Task: estimate the r2SCAN+rVV10 result for cubic sodium tetraselenoantimonate.
Answer: enthalpy of formation -0.88 eV atom⁻¹

Q: What does r2SCAN+rVV10 give for ScSb3S6 (space group P21/m)?
A: The enthalpy of formation is -0.76 eV atom⁻¹.

Q: What does DFT (r2SCAN) give for Sc2Fe3Sn (space group P-3m1)?
A: The enthalpy of formation is -0.03 eV atom⁻¹.

Task: estimate the DFT (r2SCAN) result for TmSc3O6 (space group P21/m).
Answer: enthalpy of formation -3.82 eV atom⁻¹

Task: estimate the DFT (r2SCAN) result for U2TiC2 (space group C2/m).
Answer: enthalpy of formation -0.41 eV atom⁻¹

Task: estimate the DFT (r2SCAN) result for Zr6MnSb2 (space group P-62m).
Answer: enthalpy of formation -0.55 eV atom⁻¹

Task: estimate the r2SCANh result for BaCaSn (space group Pnma).
Answer: enthalpy of formation -0.85 eV atom⁻¹

Task: estimate the DFT (r2SCAN) result for Ti2Co2NiCuIn2 (space group P-4m2).
Answer: enthalpy of formation -0.28 eV atom⁻¹

Task: estimate the r2SCAN+rVV10 result for Co2NbMoS6 (space group P1).
Answer: enthalpy of formation -0.72 eV atom⁻¹

Q: What does r2SCAN+rVV10 give for FeIn2SiSe6 (space group P21212)?
A: The enthalpy of formation is -0.55 eV atom⁻¹.

Q: What does DFT (r2SCAN) give for RuO(OH) (space group Pmn21)?
A: The enthalpy of formation is -0.99 eV atom⁻¹.

Task: estimate the r2SCAN+U result for YCo(BO3)2 (space group C2/c).
Answer: enthalpy of formation -2.64 eV atom⁻¹